Computed values

With EAM (force field), we obtain for ZrNi6Al (space group P4/mmm) a frequency of the lowest Γ-point optical mode (negative values denote imaginary frequencies) of 113.4 1/cm.